DFT results

Calculations on cubic strontium difluoride [Fm-3m, No. 225] (initially fluorite-type) with r2SCAN meta-GGA yield a formation energy of -4.26 eV per atom. Experimentally, it has a formation enthalpy of -290.9 kcal/mol (CaF2 type, 298 K).

With TASK, we obtain for SnHfF6 [Fm-3m] a theoretical band gap of 6.24 eV.

With r2SCAN meta-GGA, we obtain for orthorhombic nickel monogermanide (remark: without LO-TO splitting) a maximum zone-center phonon frequency (no LO-TO splitting) of 279 cm^-1.

With WC, we obtain for orthorhombic ordered BaMg0.5Cd1.5Ge2 [C222, No. 21] (+1% biaxial strain parallel to (001)) (remark: doubtful) a DOS within ~0.2 eV of E_F of 0.381 states/eV per atom.

With BEEF-vdW, we obtain for rhombohedral ZnSnTe2 [R-3m, No. 166] a DOS within ~0.2 eV of E_F of 0.200 states/eV per atom.

Calculations on orthorhombic Rb2NaAgTiTe4 [C222, No. 21] with DFT (PBEsol) (remark: doubtful) yield an average high-frequency dielectric constant of 5.796 and a directionally averaged long-wavelength refractive index of 2.408.

With PET-OMAD-S (machine-learned potential), we obtain for monoclinic ordered SiSe0.5S1.5 [C2, No. 5] a polycrystalline transverse sound velocity of 2.567 km/s and a Debye temperature Θ_D from the average sound velocity of 298.2 K.

Calculations on tetragonal ZrPbO4 [I-4m2, No. 119] with r2SCAN meta-GGA yield an electron effective mass of 0.54 m0.

Calculations on rhombohedral CdGaAsSe [R3m, No. 160] with HISS+SOC yield a theoretical smallest valence-to-conduction band gap at the same k-point of 1.322 eV and a hole conductivity effective mass (directional harmonic mean) of 0.162 m0.

Calculations on CsLiZn2P2 [P-3m1] with PET-OMat-S (machine-learned potential) yield a formation energy of -0.46 eV per atom.

Calculations on BePbZnCdS4 [I-4] with DFT (PBEsol) yield an average high-frequency dielectric constant of 7.436 and a directionally averaged long-wavelength refractive index of 2.727.

Calculations on HfZrO4 [Pc] with PET-OMat-S (machine-learned potential) yield a frequency of the lowest Γ-point optical mode (negative values denote imaginary frequencies) of 101.6 cm^-1.

With BEEF-vdW, we obtain for monoclinic InAsS [P21/m, No. 11] (uniaxial strain ε = +1.6% along [100]) a frequency of the lowest Γ-point optical mode (negative values denote imaginary frequencies) of 45.91 cm^-1.

With HSE06 hybrid DFT, we obtain for L12 MnNi3 [Pm-3m] (+1.6% biaxial strain in the (001) plane) a theoretical band gap of 0.00 eV. When unstrained MnNi3 (ordered fcc, Pm-3m) is measured, the band gap is 0 eV (metallic, no gap).

Calculations on CdZnSi2As4 [I-4] (+1% biaxial strain in the (100) plane) with PET-MAD-S 1.6 (machine-learned potential) (remark: without LO-TO splitting) yield a maximum zone-center phonon frequency (no LO-TO splitting) of 380 cm^-1.

Calculations on CdCu4O5 [I-4m2] with DFT (PBEsol) yield a density ρ of 6.236 g/cm^3, an average nearest-neighbor distance of 1.955 Å, a unit-cell parameter a of 3.274 Å, a cell length c of 22.19 Å and a mean Cu-site bond distance (CN = 4) of 1.933 Å.

With PET-MAD-S 1.6 (machine-learned potential), we obtain for cubic Cs2RbWBr6 [Fm-3m, No. 225] a Hill shear modulus of 6.62 GPa, a VRH-averaged elastic modulus E of 17.59 GPa, a single-crystal elastic constant C11 of 45.57 GPa, a single-crystal elastic constant C12 of 2.96 GPa, a single-crystal elastic constant C44 of 2.18 GPa and a Hill-averaged Poisson ratio of 0.329.

Calculations on monoclinic Ba2N2Cl [C2/c, No. 15] with PET-OMAD-S (machine-learned potential) yield a Debye temperature Θ_D from the average sound velocity of 236.5 K.

Calculations on rhombohedral CsAcSeTe [R3m, No. 160] (under uniaxial strain of -2.4% in the [0001] direction, other dimensions fixed) with HSE06 hybrid DFT yield a frequency of the lowest Γ-point optical mode (negative values denote imaginary frequencies) of 50.62 cm^-1.

With HSE06 hybrid DFT, we obtain for TiRuAl2 [F-43m] (at 12 GPa) a frequency of the lowest Γ-point optical mode (negative values denote imaginary frequencies) of 226.9 cm^-1.

With DFT (PBEsol), we obtain for orthorhombic CsMg2Zn2As3 [Pmmm, No. 47] (remark: doubtful) a total (electronic + ionic) dielectric constant of 22.9.

Calculations on CuIn2SnBi [P3m1] with MS2 (remark: doubtful: it includes the strain energy of another functional's geometry) yield a formation energy of 0.07 eV per atom.

With PET-MAD-S 1.6 (machine-learned potential), we obtain for rhombohedral KNa2LaI6 [R3, No. 146] a single-crystal elastic constant C44 of 6.38 GPa, a Hill-averaged Poisson ratio of 0.335, a polycrystalline longitudinal sound velocity of 2.244 km/s, a polycrystalline transverse sound velocity of 1.118 km/s and a Debye temperature Θ_D from the average sound velocity of 106.6 K.

With HSE06 hybrid DFT, we obtain for rock salt hafnium mononitride [Fm-3m, No. 225] (+3.6% shear deformation between [001] and [110]) (remark: without LO-TO splitting) a maximum zone-center phonon frequency (no LO-TO splitting) of 512 cm^-1.